We ran HSEsol on Hg₄TeSeS₂ (I-42m) and found that its theoretical band gap is 0.00 eV. When rubidium sodium chromium oxide (RbNa₂CrO₄) (I-42m) is calculated with r²SCAN+U, the theoretical band gap is 0.65 eV. We ran hybrid DFT (HSE06) on LaHf3N5 (Cmcm) and found that its theoretical band gap is 0.96 eV. When InSbSe (Pnma) is calculated with G0W0 with spin-orbit coupling, the theoretical band gap is 1.37 eV. We ran hybrid DFT (HSE06) on lanthanum yttrium scandium oxide (LaY₃Sc₄O₁₂) (Pm) and found that its theoretical band gap is 6.19 eV. When Sc17GaMo3O36 (P1) is calculated with r²SCANh, the theoretical band gap is 3.62 eV. We ran DFT (r2SCAN) on Ba8Sr7Rh(O2)16 (P1) and found that its theoretical band gap is 0.84 eV. When Al₂TeSe₂ (I4₁md) is calculated with hybrid DFT (HSE06), the theoretical band gap is 3.31 eV.